DFT results

Within SevenNet-0 (machine-learned potential), NbO (Pm-3m) is found to have a ΔEf of -1.97 eV/atom. Measurements on NbO (Pm-3m) find a formation enthalpy of -406 kJ/mol (defect NaCl type).
A freestanding sheet of Al3Se2S was studied in DFT-PBE, where its ΔEf equals -0.77 eV/atom.
monoclinic zinc metasilicate (C2/m, no. 12) was studied in DFT-PBEsol, where its ΔEf equals -2.16 eV/atom. Experiment gives ZnSiO3 (phase not stated) a formation enthalpy of -1263 kJ/mol (298 K).
Within r²SCAN+rVV10, a sheet of YCl (R-3m) (1 layer) is found to have a ΔEf of -1.71 eV/atom.